Simulation summary

diamond cubic Si in Fd-3m, In on Si's site next to Zn on Si's site, charge 0, spin 1/2, about Cs symmetry, nucleus: Si with 3 Si at 2.32 to 2.36 Å and 1 In at 2.54 Å, 4.56 Å from the atom with the most spin, mean of 2 alike; PBEsol on HSE06 geometries (remark: the cell is far too small for this state; the isotropic part lacks core polarization); isotropic hyperfine interaction with the ²⁹Si nucleus: -5.91 MHz; ²⁹Si anisotropic hyperfine parameter b (with A∥ = a + 2b): -5.09 MHz
4H-CSi, F-vacancy pair (F<sub>C</sub>–V<sub>C</sub>), 4H polytype, charge +2, spin 1/2, on the quasi-cubic site of C and the quasi-cubic site of C, about C1 symmetry, nucleus: Si with 4 C at 1.88 to 1.89 Å, 6.26 Å from the atom with the most spin; PBEsol on HSE06 geometries (remark: the isotropic part lacks core polarization); isotropic hyperfine interaction with the ²⁹Si nucleus: -14.9 MHz; ²⁹Si anisotropic hyperfine parameter b (with A∥ = a + 2b): -2.24 MHz
alpha-quartz O<sub>2</sub>Si in P3<sub>2</sub>21, Os substituting for Si, charge +1, spin 1/2, about C2 symmetry, nucleus: Si with 4 O at 1.59 to 1.67 Å, 3.15 Å from the atom with the most spin, mean of 2 alike; DD-PBE0 on HSE06 geometries (remark: the isotropic part lacks core polarization); isotropic hyperfine interaction with the ²⁹Si nucleus: -10.8 MHz; ²⁹Si anisotropic hyperfine parameter b (with A∥ = a + 2b): -1.47 MHz
zincblende GeSi, Fe interstitial, an ordered alloy, charge 0, spin 1, about Td symmetry, nucleus: Si with 4 Ge at 2.40 Å, 9.9 Å from the atom with the most spin, mean of 12 alike; r²SCAN on HSE06 geometries (remark: the isotropic part lacks core polarization); isotropic hyperfine interaction with the ²⁹Si nucleus: 1.11 MHz; ²⁹Si anisotropic hyperfine parameter b (with A∥ = a + 2b): 0.08 MHz
β-Si3N4 in P63/m, Si on N's site, charge 0, spin 1/2, on the N site with 3 Si at a mean 1.73 Å, about C3h symmetry, nucleus: Si with 3 N at 1.72 to 1.73 Å and 1 Si at 2.12 Å, 2.12 Å from the atom with the most spin, mean of 3 alike; PBEsol on HSE06 geometries (remark: this charge is never the stable one; the isotropic part lacks core polarization); isotropic hyperfine interaction with the ²⁹Si nucleus: 25.6 MHz; ²⁹Si anisotropic hyperfine parameter b (with A∥ = a + 2b): 1.58 MHz
N<sub>2</sub>OSi<sub>2</sub> in Cmc2<sub>1</sub>, Al substituting for Si, charge +1, spin 1, about C1 symmetry, nucleus: Si with 1 O at 1.60 Å and 3 N at 1.70 to 1.77 Å, 1.77 Å from the atom with the most spin; DD-PBE0 on HSE06 geometries (remark: the isotropic part lacks core polarization); isotropic hyperfine interaction with the ²⁹Si nucleus: 14.1 MHz; ²⁹Si anisotropic hyperfine parameter b (with A∥ = a + 2b): 0.27 MHz
zircon-type HfO<sub>4</sub>Si, oxygen divacancy (V<sub>O</sub>–V<sub>O</sub>), charge +1, spin 1/2, about C2v symmetry, nucleus: Si with 4 O at 1.62 to 1.65 Å, 5.43 Å from the atom with the most spin, mean of 2 alike; r²SCAN on HSE06 geometries (remark: the isotropic part lacks core polarization); isotropic hyperfine interaction with the ²⁹Si nucleus: -12.0 MHz; ²⁹Si anisotropic hyperfine parameter b (with A∥ = a + 2b): -0.52 MHz